Computed values

HSE06 run on YAl3N4 in Cm, K-on-Y substitution (K_Y), alloy with an ordered atomic arrangement finished: PL band width W(300 K) for electron capture by the -1 state = 0.60 eV
r²SCAN+rVV10 run on α-cristobalite SiO2(101) with 4.9 single silanols per nm², band of the O-H stretch of weakly hydrogen-bonded OH bonded to Si (3 modes per cell) at the reacting site before the step La-O-H* + HfCl4 → La-O-HfCl3* + HCl (earlier: LaCp3 binds at O-H and loses Cp as CpH, then H2O replaces the grafted group's Cp with OH, releasing CpH (twice)), 1.6 nm² cell (remark: such values missed their lab check in r2SCAN+rVV10; other bonds also changed, which the equation doesn't show) finished: min. harmonic freq. in the band = 3751 cm-1, upper end of the band's harmonic frequency range = 3784 cm-1, ω_harm for an E-field along the surface normal = 3767 cm-1, ω_harm (E ∥ surface) = 3760 cm-1
r²SCAN run on a-InGaZnO (In:Ga:Zn = 2:3:1), O atom (bonded to 1 In, 1 Ga and 1 Zn; 2.85 Å from the defect) at an O vacancy (charge +2; the missing O was bonded to 2 In, 1 Ga and 1 Zn; nearest metals In at 2.1 Å, Ga at 2.2 Å, In at 2.3 Å, Zn at 2.6 Å and In at 3.2 Å) (remark: such values missed their lab check; a learned potential made the glass) finished: ¹⁷O quadrupolar coupling constant C_Q = 3.26 MHz, electric field gradient asymmetry parameter = 0.25
r²SCAN run on substitutional Cu on the Ni sublattice at the Σ5 (310)/[001] STGB in fluorite NiSi2, solute swapped for a Ni atom 2.7 Å from the plane of the boundary, one per 0.92 nm² of boundary area (remark: not checked against measurements) finished: solute segregation energy, referenced to a substitutional site in bulk NiSi2 (negative values favour segregation) = -0.14 eV
PBEsol run on P21/c monoclinic phase of Hf0.5Zr0.5O2 with Sc dopants on 6.25% of cation sites and P co-dopants on 6.25%, zero pressure, one Hf14Zr14Sc2P2O64 SQS (remark: not checked against measurements) finished: energy relative to the polar orthorhombic Pca2_1 phase = -58.4 meV per formula unit
LDA run on perovskite SrTiO3 with 1 Nd for Sr and 1 Al for Ti in 8 formula units, one quasi-random cell, stress-free, space group P1, pseudocubic axes a ≤ b ≤ c (remark: the same calculation in r2SCAN+rVV10 missed its lab check; the cell is polar, so this may be a frozen ferroelectric's response; omits the quantum motion that keeps real SrTiO3 non-polar) finished: a-axis soft-mode frequency = 84 cm-1, frequency of the soft mode polarized along b = 94 cm-1, soft-mode frequency (E ∥ c) = 94 cm-1, fractional soft-mode contribution to ε_ion along a = 0.24, soft-mode fraction of the ionic dielectric tensor component ε_ion,bb = 0.26, soft-mode share of the c-axis lattice permittivity = 0.31
LAK on r²SCAN geometries run on amorphous ternary oxide containing indium and gallium in a mole ratio of 1 to 5, O atom (bonded to 3 Ga; 3.16 Å from the defect) at an O vacancy (charge 0; the missing O was bonded to 1 In and 2 Ga; nearest metals Ga at 1.4 Å, In at 2.0 Å, Ga at 2.7 Å, Ga at 2.9 Å and Ga at 3.3 Å) (remark: such values missed their lab check; a learned potential made the glass) finished: ¹⁷O quadrupolar coupling constant C_Q = 3.76 MHz
r²SCAN+rVV10 run on hydroxylated (-111) surface of monoclinic HfO2 with 2.3 terminal OH/nm² and 2.3 bridging OH/nm², band of the O-H stretch of hydrogen-bonded OH bonded to two Hf (2 modes per cell) at the reacting site before the step O-H* + SiH3(NSi2H6) → O-SiH3* + disilazane, in-plane cell area of 1.3 nm² finished: bond length averaged over the stretching bonds = 0.997 angstrom, Cartesian IFC between the bonded atoms in the bond direction = 34.0 eV/Å², H···O H-bond distance = 1.73 angstrom
PBEsol run on Al3V in I4/mmm, antisite disorder, D022 structure, long-range order parameter 0.75, where 1 is ordered and 0 random, begun with parallel moments finished: average magnitude of the atomic magnetic moments = 0.00 μ_B, highest absolute value of the atom-resolved magnetic moments mi = 0.14 μ_B
r²SCAN+rVV10 on rescaled r²SCAN geometries run on Au in Fm-3m, N trapped at a vacancy, N next to 3 Au, including the vacancy's formation, N taken from NH3 with release of H2 (remark: not checked against measurements) finished: solution energy without ZPE correction = 5.17 eV, energy of solution corrected for zero-point vibrations using r2SCAN frequencies = 4.73 eV
r²SCAN+rVV10 run on F-terminated m-HfO2(-111) (18.3 F nm⁻²), reaction Hf(NH2)2* + 2 F* → Hf vacancy + HfF2(NH2)2(g) at a top Hf atom (originally bonded to 6 F; already out on the surface, 6.3 Å from its lattice site), rebuilt surface structure, A_cell = 1.31 nm² (remark: not checked against measurements; the surface has many rebuilt forms, and lower ones may exist; the surface is metastable, as it has a lower form) finished: desorption energy of the volatile etch product = 3.38 eV
r²SCAN run on a-InGaZnO (In:Ga:Zn = 1:2:1), O atom (bonded to 1 In, 2 Ga and 1 Zn; 3.56 Å from the defect) at interstitial H (charge +1; as a hydroxyl; nearest metals Ga at 2.4 Å, Ga at 2.5 Å, In at 2.6 Å, Ga at 2.7 Å and In at 3.0 Å) (remark: not checked against measurements; a learned potential made the glass; without the cell's charged background, about 0.2 eV higher per unit of positive charge; with the core hole its sign may differ) finished: initial-state contribution to the O 1s binding energy shift from the average over O atoms in the defect-free film = 0.30 eV, O 1s binding energy shift without final-state effects, relative to the same atom in the absence of the defect = 0.21 eV
binary-encounter-Bethe (BEB) theory on G0W0 levels//ωB97X-D3(BJ) run on gaseous Al(NCO), name: (isocyanato)aluminium (remark: not checked against measurements) finished: ⟨σ_ion v⟩ for Maxwellian electrons at kT_e = 2 eV = 3.5e-16 m³/s, ⟨σ_ion v⟩ for Maxwellian electrons at kT_e = 3 eV = 2.4e-15 m³/s, ⟨σ_ion v⟩ for Maxwellian electrons at kT_e = 5 eV = 1.4e-14 m³/s, ⟨σ_ion v⟩ for Maxwellian electrons at kT_e = 10 eV = 6.2e-14 m³/s
LAK on r²SCAN geometries run on 4H-SiC (P63mc) with Tl on 6.25% of the C sites (3.0×10²¹ cm⁻³), periodic array of neutral dopants, site beside 4 Si (hexagonal), at the undoped r2SCAN lattice, site symmetry 3m, no spin-orbit coupling (remark: not checked against measurements; the structure may be peculiar to so small a cell; another form is close in energy, and other methods may prefer it) finished: ratio of doped to undoped valence-band velocity, folding-corrected, at the level for one hole per dopant = 0.73, unfolded VB spectral weight retention at the one-hole-per-dopant level = 63 %, Tl-projected weight of the valence band at the energy reached by one hole per dopant = 0.3 %, pristine-crystal projected weight of the VB on the substituted atom at the level one hole per dopant would reach = 4.6 %
HSE06 on r²SCAN geometries run on amorphous Ga-Zn oxide (Ga:Zn = 1:5), O atom (bonded to 1 Ga and 3 Zn; to 1 Ga and 2 Zn without the defect; 3.80 Å from the defect) at interstitial H (charge +1; as a hydroxyl; nearest metals Zn at 2.4 Å, Zn at 2.5 Å, Zn at 2.5 Å, Zn at 2.6 Å and Zn at 2.6 Å) (remark: such values missed their lab check; a learned potential made the glass) finished: ¹⁷O quadrupolar coupling constant C_Q = 4.00 MHz
PBEsol run on clean (0001) surface of ruthenium, band of the W-F stretch of F bonded to W (one mode per cell) at the reacting site before the step WF5* → WF4* + F* (earlier: WF6 dissociates at its bond to F), in-plane cell area of 1.0 nm² (remark: such values missed their lab check in r2SCAN+rVV10) finished: harmonic vibrational frequency = 671 cm-1